Computed values

Compound  Symmetry  Case  Functional  Calculated E$_{gap}$ [eV]
Ba$_2$Sn$_{0.222}$Zr$_{0.778}$O$_4$  I4/mmm, No. 139  random alloy  HSE06  4.95
Gd$_{0.75}$Sc$_{0.25}$AlO$_3$  Pnma, No. 62  random alloy  HSE06  6.42
Ta2.625Ru0.375N5  Cmcm  random alloy  HSE06  1.02
HfS1.487O0.513  P-3m1  random alloy  HSE06  2.44